Simulation summary

- ZnC (space group P3̄m1), boron-for-carbon substitution (B_C), 1 out of 18: rVV10 substitution energy 0.16 eV